Simulation summary

Rh2P/ZnO(000-1) interface; r²SCAN with HSE06 band edges (remark: this method failed its lab check); ΦBn 0.81 eV; ΦBp 1.69 eV
P-4m2 AlGaAs2(100) [zincblende (110)]/F-43m AlP(110) heterojunction; HSE (remark: not checked against measurements); band offset VBM(AlGaAs2) − VBM(AlP) 0.88 eV; band offset CBM(AlGaAs2) − CBM(AlP) 0.39 eV